Simulation summary

Crystal	Space group	Theory	Result
Nd3Ag4Sn4	Immm, #71	r²SCAN	stiffness matrix element C11 135 GPa; stiffness matrix element C12 58.4 GPa; stiffness matrix element C13 43.3 GPa; stiffness matrix element C22 122 GPa; stiffness matrix element C23 47.8 GPa; stiffness matrix element C33 142 GPa
C17H15ClO	P-1, #2	r²SCAN+rVV10	electron effective mass at 8° from the b axis 2.8 m_e; electron mass 20° off the ab-plane normal 9.8 m_e; effective mass mn* for electrons 19° away from the a axis 25 m_e
Hg2AsF6	C2/m, #12	r²SCAN+rVV10	G 7.7 GPa; Young's modulus E 21.0 GPa; negative ratio of transverse to axial strain 0.37; ρ_calc 6.90 g/cm^3; bulk modulus 25.3 GPa; universal elastic anisotropy (AU) 9.5
Pt3Bi2S2	I2_13, #199	r²SCAN	number of electrons in occupied 5d states per Pt atom 8.9; normalized first moment of the occupied Pt 5d projected density of states about EF -3.50 eV; number of electrons in occupied 6s states per Bi atom 1.9; normalized first moment of the occupied Bi 6s projected density of states about EF -11.30 eV; number of electrons in occupied 6p states per Bi atom 2.8; normalized first moment of the occupied Bi 6p projected density of states about EF -3.79 eV
La3CeO6	R-3, #148	r²SCAN+U shifted to the HSE06 gap	n∞ 1.93; optical dielectric constant 3.73; index of refraction at 589 nm 1.97; long-wavelength birefringence 0.000; birefringence at a wavelength of 589 nm 0.003; direct absorption onset at α = 1 μm⁻¹ 3.01 eV
Sc6Pt5In	Cmmm, #65	r²SCAN	D(EF) 0.56 per eV per atom
NaBi2OsO6	R3, #146	r²SCAN shifted to the HSE06 gap	calculated absorption threshold measured from the band-gap energy 0.16 eV; direct absorption onset at α = 10 μm⁻¹ 2.34 eV; α_dir(589 nm) 0.00 per μm; ideal solar cell efficiency for a 0.5 μm thick absorber with direct absorption only 16.0 %
Tl6SBr4	P4/mnc	r²SCAN+rVV10 shifted to the HSE06 gap	calculated absorption threshold measured from the band-gap energy 0.13 eV; direct absorption onset at α = 10 μm⁻¹ 3.04 eV; α_dir(589 nm) 0.0062 per μm; ideal solar cell efficiency for a 0.5 μm thick absorber with direct absorption only 16.3 %
MnCo3Ga2	Cmmm	r²SCAN	largest magnetic moment from the spin density integrated over an atomic sphere 3.36 Bohr magnetons
NiRhO2	Pmmm, #47	r²SCAN+U	principal component of the electric field gradient at the nickel site -19.2 ×10²¹ V/m²; (Vxx − Vyy)/Vzz at the Ni site 0.03; magnitude of CQ(Ni) 75.1 MHz; highest nuclear quadrupole resonance frequency of nickel 37.5 MHz; principal component of the electric field gradient at the rhodium site 9.38 ×10²¹ V/m²; (Vxx − Vyy)/Vzz at the Rh site 0.41
SrNbO3	P4/mbm, #127	r²SCAN	wavelength of the dip in R(λ) 500 nm; R_min at the reflectivity dip 0.0 %
CsLiThO3	Cmcm	r²SCAN	density of states effective mass for electrons 3.3 m_e; effective density of states in the conduction band at 300 K 1.5e+20 cm^-3; energy of the next conduction band above the lowest one 0.38 eV; effective mass of holes 1.3 m_e; density of states effective mass of holes 3.7 m_e; effective density of states for holes at T = 300 K 1.8e+20 cm^-3
CsMnSbS3	Cmcm, #63	r²SCAN+rVV10	size of the spin moment per manganese atom with spin-orbit interaction included 4.06 Bohr magnetons
dysprosium(III) oxide	R-3c, #167	r²SCAN	number of electrons in occupied 5d states per Dy atom 1.2; occupied Dy 5d band centre relative to the VBM -1.95 eV; number of electrons in occupied 2p states per O atom 4.9; occupied O 2p band centre relative to the VBM -1.31 eV
Mg2TiAl5	I4/mmm, #139	r²SCAN	interband contribution to ε2 at 3 eV 25; interband contribution to ε2 at 5 eV 4.8
SrPtAgGa2	P4/nmm	r²SCAN	volume 21 Å³ per atom
Ta5Mo2	P-1	r²SCAN	width of the hyperbolic frequency range 0.00 eV; absorptive part ε2 of the interband dielectric function averaged from 800 to 2500 nm 32
NiPt6Ag	P4/mmm	r²SCAN	volume 15 Å³ per atom
CaH2P4O12	P21/c	r²SCAN	E_hull 0.0 meV atom⁻¹; cohesive energy (E_coh) 5.15 eV/atom; ρ_calc 2.43 g/cm^3
Pd3PtIn2Te6	P-3m1, #164	r²SCAN+rVV10	mean Pd Bader volume 19.7 Å³; mean Pt Bader volume 21.1 Å³; mean In Bader volume 23.1 Å³; mean Te Bader volume 28.4 Å³
K2ScV3F12	R-3m	r²SCAN+U	μ_V 2.02 Bohr magnetons
Co6Ga5	C2/m, #12	r²SCAN	enthalpy of formation -0.1 eV/atom
Y3Mg3RhIrCu	P-6, #174	r²SCAN	real dielectric function ε1(633 nm) -4.5; Im(ε) at 633 nm 19
Ba(OH)2·H2O	Pmc2_1, #26	r²SCAN+rVV10	hole effective mass along a 2.0 m_e; hole mass parallel to the c-axis 2.6 m_e; b-axis hole mass mh,b 20 m_e